Simulation summary

At the r2SCAN+DMFT at 600 K with J = 0.55 eV and a fixed double counting, paramagnetic, with an assumed rate for phonons level, D019 Mn3Ga (j: 0.55, double counting: fixed, bands: r2scan, kelvin: 600) shows a paramagnetic ρ_DMFT(600 K) of 117 μΩ cm and a paramagnetic DMFT Seebeck coefficient at 600 K of -0.1 μV K⁻¹.
At the r2SCAN+U with independent particles and r2SCAN+U's gap, at long wavelengths level, potassium tetrachromate (K2Cr4O13) (Pc) shows a zero-frequency birefringence at the independent-particle level of 0.075 and a static refractive index in the independent-particle approximation of 2.12.